HfO2 (Pca2₁), clamped to the polar phase's (011) plane at 0% biaxial strain, in its own lowest orientation / r2SCAN+rVV10 / mean Hf charge state from Bader partitioning, positive for electron loss 2.73 e / mean O charge state from Bader partitioning, positive for electron loss -1.37 e
Hf0.5Zr0.5O2 (Pca2₁), (011) film at -2% biaxial strain, one quasi-random Hf16Zr16O64 cell / r2SCAN+rVV10 / mean Hf charge state from Bader partitioning, positive for electron loss 2.73 e / mean Zr charge state from Bader partitioning, positive for electron loss 2.69 e / mean O charge state from Bader partitioning, positive for electron loss -1.35 e